Calculated properties

## SiH₃SiH₂ on the (110) surface of molybdenum precovered with 10.7 fluorine atoms per nm², 1.12 nm² cell
rev-vdW-DF2 results
remark: the layer rearranges into a higher form than its reference, and a lower one may exist; the layer has a lower arrangement that the search missed
net Bader charge of the adsorbate: -0.29 e
work-function difference between the surface with and without the adsorbate: -0.21 eV
top harmonic vibrational frequency of the adsorbed species: 2189 cm^-1

## sinoite (N₂OSi₂), missing Si atom adjacent to an O-on-N antisite defect, in its lowest form at each charge
HSE06 results
remark: not checked against measurements
relaxation volume at charge +1, Fermi level at the top of the valence band: -10.8 Å^3
charge-state +1 relaxation volume, Fermi level pinned to the conduction band edge: -1.5 Å^3
∂E^f/∂ε_biax, (001) plane, tensile ε > 0, q = +1, EF = VBM: 311 meV/%
∂E_form/∂ε for [100] uniaxial loading with free lateral relaxation, tensile strain positive, charge +1, Fermi energy at the VBM: 105 meV/%